First-principles data

Crystal & Case & Theory & Remark & F 1s CLS (ref. F bonded to C in C4F6 gas, heavy-neighbour distance 1.35 Å) [eV] & Initial-state part of the F 1s shift (relative to F bonded to C in gaseous C4F6, 1.35 Å from its heavy neighbour) [eV] & Final-state (screening) part of the F 1s shift (relative to F bonded to C in gaseous C4F6, 1.35 Å from its heavy neighbour) [eV] \\
\hline
monoclinic HfO2 (-111) surface after fluorination (18.3 × 10¹⁴ F atoms/cm²) & F atom (bonded to C, and to Hf of the surface) of intact adsorbed hexafluorobutadiene, adsorbed at an areal density of 0.76/nm² & r²SCAN ΔSCF on r²SCAN+rVV10 geometries & not checked against measurements; the surface is metastable, as it has a lower form & -0.24 & 1.19 & -1.43 \\